[PBEsol + Boltzmann transport with a constant mean free path] Zn5Ba (Cmcm, no. 63), r2SCAN-relaxed structure, c < b < a (remark: the same calculation in r2SCAN missed its lab check): nH(295 K) from the magnitude of the mean Hall coefficient = 1.22 ×10²² cm⁻³, Hall mobility per nanometre of carrier mean free path (T = 295 K) = 2.68 cm2/V·s
[transition-state theory on ωB97M-V//r2SCAN+rVV10] hydroxylated HfO2 (monoclinic) (-111), 2.3 terminal + 2.3 bridging OH/nm^2, reaction O-H* + Hf(MeCp)2Me(OMe) → O-Hf(MeCp)Me(OMe)* + MeCpH (first ligand exchange), surface cell area 1.31 nm² (remark: r2SCAN+rVV10 missed its lab check on barriers; a higher saddle may lie on the way; crowded by its periodic images): log₁₀ of the first-order rate constant for reaction from the adsorbed state, in s⁻¹, at 100 °C = -7.0, log₁₀ of the first-order rate constant for reaction from the adsorbed state, in s⁻¹, at 200 °C = -2.8, log₁₀ of the first-order rate constant for reaction from the adsorbed state, in s⁻¹, at 300 °C = -0.1, log₁₀ of the first-order rate constant for reaction from the adsorbed state, in s⁻¹, at 400 °C = 1.8
[B2GP-PLYP-D3(BJ)//ωB97X-D3(BJ)] gas-phase dissociative ionization e⁻ + TaF5(OMe2) → TaF4(OMe2) + F⁺ + 2 e⁻ (remark: not checked against measurements): thermodynamic threshold (T = 0 K) = 23.73 eV
[r2SCAN meta-GGA] amorphous oxide with a metal composition of In:Ga:Zn = 1:3:6, Zn atom (bonded to 3 O; to 4 O without the defect; 1.36 Å from the defect) at an O vacancy holding one H (charge -1; as H on metal; the missing O was bonded to 1 Ga and 3 Zn; nearest metals Zn at 1.4 Å, Zn at 1.4 Å, Zn at 1.6 Å, Zn at 3.4 Å and Zn at 3.4 Å) (remark: not checked against measurements; a learned potential made the glass; metals trap two of the electrons, and in HSE06 such forms are almost never as stable as charge +1; without the cell's charged background, about 0.2 eV higher per unit of positive charge; with the core hole its sign may differ): initial-state ΔBE(Zn 1s) vs. the Zn mean in the defect-free film = 0.23 eV, initial-state contribution to the Zn 1s binding energy shift, referenced to the same atom with no defect present = 0.89 eV
[RPBE] Au2YSi2 (I4/mmm, no. 139) (remark: not checked against measurements): ballistic conductance per unit area across the (001) plane = 0.449 ×10¹⁵ S/m², ballistic conductance per unit area across the (100) plane = 0.422 ×10¹⁵ S/m², ballistic conductance per unit area across the (110) plane = 0.419 ×10¹⁵ S/m², ballistic conductance per unit area across the (101) plane = 0.435 ×10¹⁵ S/m², ballistic conductance per unit area across the (111) plane = 0.424 ×10¹⁵ S/m², average Sharvin conductance per unit area over all plane orientations = 0.440 ×10¹⁵ S/m²
[ωB97M-V/SMD//B3LYP-D4 with no outer waters] [Ce(OH)(H2O)7]2+ in water, dodecahedral, doublet: HOMO energy = -8.641 eV, ε_LUMO (orbital may be diffuse) = 0.228 eV, continuum solvation energy = -938.0 kJ/mol, dipole moment (origin at the center of mass) = 11.41 D
[r2SCAN meta-GGA] Gd-doped tetragonal (P42/nmc) Hf0.5Zr0.5O2 with Gd on 6.25% of cation sites and compensating vacancies on 1.56% of O sites, lattice-matched to the polar phase's (001) plane under +3% biaxial strain, own minimum-energy orientation, cation disorder from a single Hf15Zr15Gd2O63 SQS (remark: not checked against measurements; the tetragonal cell is distorted, and is tetragonal only on average): pseudocubic lattice parameter, shortest axis = 5.048 Å, middle pseudocubic lattice parameter = 5.222 Å, longest pseudocubic lattice parameter = 5.443 Å
[RPBE on rescaled r2SCAN geometries] W (Pm-3n), interstitial O, under 1 bar each of H2O and H2, if no compound forms (remark: the same calculation in r2SCAN missed its lab check on heats of solution): log₁₀ ceq (dissolved O atoms per host atom, T = 100 °C) = -33.6, log₁₀ ceq (dissolved O atoms per host atom, T = 400 °C) = -19.7, log₁₀ ceq (dissolved O atoms per host atom, T = 800 °C) = -13.1
[transition-state theory on optB88-vdW//r2SCAN+rVV10] amorphous Si3N4 with surface densities of 4.3 NH2 and 4.3 NH per nm², reaction N-H* + MoCl5 → N-MoCl4* + HCl at a full inhibitor layer of dichlorodimethylsilane (bound by SiMe2Cl2 + H* → SiC2H6Cl* + HCl; 2.6 per nm²), 1.16 nm² supercell, gas pressure 10 Pa (remark: not checked against measurements; from a constrained structure, not a true saddle; its edge-sharing tetrahedra may be unusually reactive; its electronic state is in doubt; one patch of a glass that a learned potential made; the slab has a lower form; with estimated vibrations): Arrhenius Ea of the reaction from the adsorbed state at 400 °C = 1.01 eV, log10(k/s⁻¹) from the adsorbed state at 400 °C = 3.1
[RPBE ΔSCF on r2SCAN+rVV10 geometries] Mo(110), with half a layer of O in threefold hollows (2×1), O atom (in C6H15O3Si; bonded to C and Si; one of 2 alike) of reacted Si(OEt)4 (split into C6H15O3Si (on Mo and O) and C2H5O (on Mo)), coverage 0.89 per nm² (remark: not checked against measurements; other products may be lower; the hole is probably overscreened in this small cell): core-level O 1s binding-energy shift (relative to O bonded to C and Si in gaseous Si(OEt)4, after adding the adsorbate-free surface's work function) = 0.03 eV
[r2SCAN+rVV10] α-AlF3(01-12) with one extra AlF3 formula unit, reaction Al(hfac)3* → Al(hfac)3(g) at the added Al atom (originally bonded to 5 F), surface unit cell of 1.92 nm² (remark: not checked against measurements; a state may be metastable): etch product desorption energy = 3.60 eV
[HSE06+D3(BJ)//r2SCAN+rVV10] isolated Mn atom on a single WS2 layer, no reaction with the surface (remark: the same calculation in r2SCAN+rVV10 missed its lab check): single-atom adsorption strength relative to the gas-phase atom (higher = more strongly bound) = 0.44 eV
[HSE06 on r2SCAN geometries] amorphous In-Ga-Zn oxide (In:Ga:Zn = 2:2:1), In atom (bonded to 6 O; 2.75 Å from the defect) at interstitial H (charge +1; as a hydroxyl; nearest metals Zn at 2.3 Å, In at 2.5 Å, Zn at 2.6 Å, In at 2.6 Å and In at 2.8 Å) (remark: such values missed their lab check, which had only other elements; a learned potential made the glass): C_Q (e²qQ/h) of ¹¹⁵In = -200 MHz
[harmonic transition-state theory on optB88-vdW//rev-vdW-DF2] reaction SiI3* → SiI2* + I* on Ru/Si-terminated CsCl-type RuSi(110) (remark: the same calculation in rev-vdW-DF2 missed its lab check on barriers): log10 of the rate constant of the forward reaction in s⁻¹ at 200 °C = 11.4, log10 of the rate constant of the forward reaction in s⁻¹ at 300 °C = 11.6, log10 of the rate constant of the forward reaction in s⁻¹ at 400 °C = 11.8, 300 °C reverse rate constant per site at unit coverages, log10(k/s⁻¹) = 11.6
[DFT (PBEsol)] interstitial C at the coincidence interface of NiAl(110) with bcc Ta(110), one solute atom per 0.70 nm², matched at 2:3 surface cells, rotated by 0°, Ta strained by 0.1% and 0.1% (remark: not checked against measurements; an idealized interface, with no sites tried inside the Ta): lowest segregation energy relative to an interstitial site in bulk NiAl (negative = favored) = -3.55 eV
[r2SCAN-D4//ωB97X-D3(BJ)] the gas-phase ion-pair formation e⁻ + Ru(allyl)Cl(CO)3 → Ru(allyl)(CO)3⁺ + Cl⁻ + e⁻ (remark: not checked against measurements): thermodynamic threshold (T = 0 K) = 6.77 eV